Simulation summary

| Crystal | Symmetry | experiment | Theory | Result |
|---|---|---|---|---|
| (001)-oriented Ni5Pt7 surface | #123 | - | r2SCAN meta-GGA | surface energy 2.08 J/m² |
| RuTi2Zr | #216 | - | r2SCAN meta-GGA | volume 17.2 Å³ per atom |
| CsCeCdSe3 | Cmcm | band gap 2.4 eV (orthorhombic) | HSE06 hybrid DFT | computed least direct gap 3.11 eV |
| As2Ba2Mn2Te5Zn4 | #119 | - | r2SCAN+rVV10 | energy of formation -0.82 eV per atom |
| CrTe4V | #14 | - | r2SCAN+rVV10 | largest atomic moment 3.08 μB; magnetisation 0.00 T; lead of parallel spins over the best other order -20 meV per magnetic atom |
| Y2CoSe2F4 | Cm | - | r2SCAN+rVV10 | energy of formation -3.13 eV per atom |
| Cr2Si | #71 | - | r2SCAN meta-GGA | largest atomic moment 2.22 μB; magnetisation 0.53 T; size of the spin polarisation at Fermi level 37 % |
| O6Sb2TiZn | #13 | - | r2SCAN+rVV10 | energy of formation -2.05 eV per atom |
| BeO4Y2 | #70 | - | r2SCAN meta-GGA | energy of formation -3.47 eV per atom |
| Cr3Gd2S12 | #2 | - | r2SCAN meta-GGA | bulk modulus 52 GPa |
| Ba2MoO6Zn | #166 | - | DD-r2SCANH with spin-orbit coupling | computed band gap 4.26 eV |
| CaRuSb2Te6 | #26 | - | r2SCAN+rVV10 | net moment 0.00 μB per atom |